We ran rev-vdW-DF2 on Hf(HN(CH3)2)(N(CH3)2)CpN adsorbed on Hf/N-terminated HfN(100) (remark: some starts fell apart, so it may be short-lived) and found that its largest Hf-C bond length inside the adsorbate is 2.44 Å and its longest carbon-carbon bond length in the adsorbate is 1.57 Å.